When the reaction O-H* + Ru(EtCp)2 → O-Ru(EtCp)* + EtCpH (Ru(EtCp)2 = bis(ethylcyclopentadienyl)ruthenium) at a full inhibitor layer of butylphosphonic acid (bound by BuPO3H2 + OH* → PC4H10O3* + H2O; 3.4 per nm²), less one molecule per cell, on OH-terminated a-MoO₃ (4.1 OH/nm²) as a model for molybdenum native oxide (1.46 nm² surface unit cell) is calculated with rev-vdW-DF2//r2SCAN+rVV10 (remark: not checked against measurements; a spectator ligand has slipped on or left its metal; a structure isn't fully relaxed; one patch of a glass that a learned potential made; the reference layer relaxed to a lower form), the reaction energy to the adsorbed products, relative to the separated reactants is 1.34 eV.
We ran rev-vdW-DF2//r2SCAN+rVV10 on the reaction Mo(NMe2)3* + H2 → MoH(NMe2)2* + HNMe2 (with further changes of bonds) on hydroxylated monoclinic ZrO2(-111), with 4.5 bridging OH per nm², carrying the product of O-H* + Mo(NMe2)4 → O-Mo(NMe2)3* + HNMe2 (1.33 nm² cell) (remark: not checked against measurements; a structure isn't fully relaxed; the precursor's own reaction is doubtful) and found that its reaction energy to the adsorbed products, relative to the separated reactants is 0.26 eV.
We ran HSE06-D3(BJ)//r2SCAN+rVV10 on the reaction [C5HF6O2]* + HfCl4 → Cl* + [C5HF6O2]HfCl3* at a full inhibitor layer of hexafluoroacetylacetone (enol) (bound by Hhfac + OH* → C5HO2F6* + H2O; 2.5 per nm²), less one molecule per cell, on a-HfO₂ with an OH site density of 6.7 sites/nm² (1.19 nm² surface unit cell) (remark: not checked against measurements; in the adsorbed product the ligand only bridges to the surface; one patch of a glass that a learned potential made; the reference layer relaxed to a lower form) and found that its reaction energy to the adsorbed products, relative to the separated reactants is -1.42 eV.
When the reaction RuCp2 → Ru(C5H5)* + C5H5* (RuCp2 = bis(cyclopentadienyl)ruthenium) on W(110), with half a layer of O in threefold hollows (2×1) (1.13 nm² cell) is calculated with rev-vdW-DF2//r2SCAN+rVV10 (remark: not checked against measurements), the ΔEr for forming the adsorbed products from the non-interacting reactants, with the surface annealed is -0.28 eV.